1. intermetallic Pt2Ni (space group I4/mmm, tetragonal): PBEsol volume 13.6 Å³/atom
2. 6H-BaFeO3 (space group P63/mmc): optB88-vdW+U density of states within about 0.4 eV of the Fermi level 0.202 states/eV per atom, spin polarisation near the Fermi level 95.86 %, largest spin moment on one atom 4.189 μB
3. CaLaAsSe (space group R3m, rhombohedral): BEEF-vdW (remark: doubtful: it includes the strain energy of another functional's geometry) formation energy -1.76 eV/atom
4. Y3Pd2Zn (space group P-3m1), (10-10) surface, 4.3 Å film: r2SCAN work function 3.00 eV
5. Ti8C3N2 (space group C2/m), neutral Ti vacancy (next to 2 C and 1 N), 26-atom cell: r²SCAN+rVV10 density of states within about 0.4 eV of the Fermi level 0.482 states/eV per atom
6. uranium cobalt phosphide (UCoP2) (space group P4/nmm, tetragonal): PBEsol net magnetic moment 0.31 μB/atom
7. intermetallic WRh5(10-10) (space group P-62m, hexagonal), 4.1 Å thin film: r²SCAN+D3(BJ)-ATM+SOC (remark: doubtful: it includes the strain energy of another functional's geometry) surface energy 3.00 J/m2
8. gold silicide (Au4Si) (space group C2221, orthorhombic): r²SCAN+SOC (remark: doubtful: it includes the strain energy of another functional's geometry) formation energy -0.02 eV/atom
9. intermetallic TaPt (space group Pmma, orthorhombic), neutral Pt vacancy (site 1 of 2), tantalum-rich, 24 atoms/cell: r²SCAN+SOC (remark: doubtful: it includes the strain energy of another functional's geometry) formation energy 2.16 eV
10. intermetallic Sr2AuAl(11-20) (space group R3m, rhombohedral), 6.7 Å thin film: r²SCAN+SOC density of states within about 0.2 eV of the Fermi level 0.862 states/eV per atom
11. orthorhombic-II HfO2: PBEsol theoretical band gap 3.25 eV; vs observed: HfO2 (phase not stated): band gap 5.8 eV (approximate value)
12. CaPbCu2As2F2 (space group Imma): r2SCAN density 6.673 g/cm³, mean distance to the nearest neighbour 2.400 Å, lattice constant a 5.518 Å, lattice constant b 5.587 Å, lattice constant c 18.15 Å, mean distance from Ca to its 4 nearest neighbours 2.270 Å
13. Al2CO (space group I-42d), (110) surface, 7.8 Å film: r2SCAN surface energy 2.09 J/m2
14. Al3PAsSb (space group C2221, orthorhombic): r2SCAN hole mass (harmonic mean over directions) 0.331 m_e
15. TeO3, Cl replacing O in a sheet, sublattice concentration 1/24: PBEsol substitution energy 1.65 eV
16. scandium silver germanide (ScAgGe) (space group P-6m2, hexagonal): r2SCAN volume 18.7 Å³/atom